Simulation summary

V(Mo)^{0} in HfMoN (P3m1, no. 156) (calculated in a cell of 27 atoms) was studied in HSE06, where its density of states within about 0.4 eV of the Fermi level equals 0.294 states/eV per atom.
Co(Si)^{0} (site 2 of 3) in Ca2CoPt3Si4 (P-4m2, no. 115) (calculated in a cell of 30 atoms) was studied in r2SCAN, where its density of states within about 0.4 eV of the Fermi level equals 0.475 states/eV per atom, its spin polarisation near the Fermi level equals -2.51 % and its largest spin moment on one atom equals 1.949 μB.
Nb(Hf) in Hf2ZrTaSi2 (Fmm2, no. 42) (1-in-12 replacement) was studied in r2SCAN, where its density of states within about 0.4 eV of the Fermi level equals 0.425 states/eV per atom.
Within PBEsol, BaAuP (P-3m1, no. 164) is found to have a density of states within about 0.4 eV of the Fermi level of 0.189 states/eV per atom.
Cd(Zn) in YIrZn (P31m, no. 157) (1-in-9 replacement) was studied in PBEsol, where its density of states within about 0.4 eV of the Fermi level equals 0.466 states/eV per atom.
Within r2SCAN, Va(V)^{0} in VW2Si6 (C222, no. 21) (calculated in a cell of 36 atoms) is found to have a density of states within about 0.4 eV of the Fermi level of 0.282 states/eV per atom.
Lu(Nb) in cubic Laves phase NbCo2 (1-in-8 replacement) was studied in v2-sregTM (remark: doubtful: the cells may be in different spin or electronic states, so their differences needn't come from the stated change), where its density of states within about 0.4 eV of the Fermi level equals 1.267 states/eV per atom and its net spin moment of the cell equals 21.18 μB.
Fe5Ag2Pt2Ni (Pmm2, no. 25) was studied in GAM, where its density of states within about 0.4 eV of the Fermi level equals 0.739 states/eV per atom, its spin polarisation near the Fermi level equals -63.78 % and its largest spin moment on one atom equals 3.059 μB.
Within PBEsol, the (100) surface of CuCN2 (Cmcm) (5.9 Å film) (remark: doubtful: the cells may differ in a second way, such as a distortion that only some of them made, so their differences needn't come from the stated change) is found to have a density of states within about 0.4 eV of the Fermi level of 0.262 states/eV per atom.
V(In)^{0} (next to 1 Hg, 2 Se and 3 Te) in In4HgSeTe2 (P2/m, no. 10) (calculated in a cell of 32 atoms) was studied in PBEsol, where its density of states within about 0.4 eV of the Fermi level equals 0.379 states/eV per atom.
V(Ir)^{0} in Y2Ir3Rh (R-3m, no. 166) (calculated in a cell of 24 atoms) was studied in PBEsol, where its density of states within about 0.4 eV of the Fermi level equals 0.712 states/eV per atom.
Within PBEsol, v(Y)^{0} in YZr2Ni9 (P4/mmm, no. 123) (calculated in a cell of 48 atoms) (remark: doubtful) is found to have a density of states within about 0.4 eV of the Fermi level of 0.840 states/eV per atom.
V(Sc)^{0} (3-fold site) in Sc3C (R-3m, no. 166) (calculated in a cell of 36 atoms) was studied in vdW-DF2, where its density of states within about 0.4 eV of the Fermi level equals 1.165 states/eV per atom.
P(Se) (site 7 of 7) in HfZr4Se7Te3 (P3m1, no. 156) (1-in-21 replacement) was studied in rVV10, where its density of states within about 0.4 eV of the Fermi level equals 0.255 states/eV per atom.
Pt16BiSb (C2/m, no. 12) was studied in LDA, where its density of states within about 0.4 eV of the Fermi level equals 1.010 states/eV per atom.
Cd(Ir) (12-fold site) in Ir3Si (I4/mcm, no. 140) (16.7% Cd substitution) was studied in HSE06, where its density of states within about 0.4 eV of the Fermi level equals 0.378 states/eV per atom.